First-principles data

rev-vdW-DF2 run on (101) surface of α-cristobalite SiO2 with 4.9 Q³ silanols/nm², band of the bend of OH bonded to Hf and Si (one mode per cell) at the reacting site after the step O-Hf(OMe)3* + H2O → O-Hf(OH)(OMe)2* + MeOH (earlier: Hf(OMe)4 monomer binds at O-H and loses OMe as MeOH), 1.6 nm² cell (remark: such values missed their lab check in r2SCAN+rVV10; the product may have lower forms) finished: harmonic frequency = 969 cm⁻¹